NbW2S3Te3 in No. 8, Se_S center (site 2 of 3), sublattice concentration 1/9 / r²SCAN+rVV10 / energy of substitution: 0.53 eV
Sc3Hf5N8 (scandium hafnium nitride) in No. 166, neutral V_Hf center (site 2 of 3), supercell of 32 atoms / HISS / mean density of states in a window of roughly ±0.4 eV centred on EF: 0.163 states/eV per atom